r2SCAN gives Mn$_{5}$Fe$_{2}$S$_{8}$ (Amm2, No. 38) a density of 3.34 g/cm³, an energy above competing phases of 24 meV/atom and a cohesive energy of 4.18 eV/atom.
r2SCAN+U predicts that TiTaO$_{4}$ (C2/m, No. 12) has a largest atomic moment of 0.68 μB, a magnetisation of 0.00 T and a lead of parallel spins over the best other order of -7 meV per magnetic atom.
HSE06 gives Sr6WMoO12 (R-3) a calculated band gap of 4.08 eV.
r2SCAN gives EuPdGa$_{2}$ (Cmcm, No. 63) a bulk modulus of 52 GPa.
r2SCAN gives LaMn$_{6}$GaGe$_{5}$ (Cm, No. 8) a magnetic moment of 0.00 μB per atom.
PBE gives PrIrAl$_{4}$Si$_{2}$ (P4/mmm, No. 123) a density of 5.62 g/cm³, an energy above competing phases of -24 meV/atom and a states at Fermi level of 0.26 per eV per atom.
r2SCAN gives RbAl$_{2}$F$_{7}$ (P4/mmm, No. 123) a density of 3.42 g/cm³, an energy above competing phases of 52 meV/atom and a cohesive energy of 5.10 eV/atom.
PBE gives Ca$_{2}$BeP$_{2}$ (Ibam, No. 72) a density of 2.49 g/cm³, an energy above competing phases of -57 meV/atom and a cohesive energy of 3.91 eV/atom.